{"compound": "C₇H₁₆N₂O₄", "space_group": "P2₁", "method": "r2SCAN+rVV10", "effective hole mass along a direction tilted 15° from the normal to the a–b plane [m_e]": 8.1, "hole band mass in a direction inclined at 15° to [100] [m_e]": 19, "b-axis hole effective mass [m_e]": 23}
{"compound": "LiGd₂RuO₆", "space_group": "P2₁/c", "method": "DFT (r2SCAN)", "b-axis hole effective mass [m_e]": 3.0, "hole effective mass m_h* at 23° from the (100) normal [m_e]": 4.0, "hole effective mass at 3° from [101̄] [m_e]": 43}
{"compound": "CrSnF₄", "space_group": "I4₁md", "method": "r2SCAN+U", "hole eff. mass (c direction) [m_e]": 4.6}
{"compound": "Ba3GaS4Br", "space_group": "Pnma", "method": "r2SCAN+rVV10", "hole eff. mass (c direction) [m_e]": 1.3, "b-axis hole effective mass [m_e]": 1.7, "hole effective mass along a [m_e]": 3.2}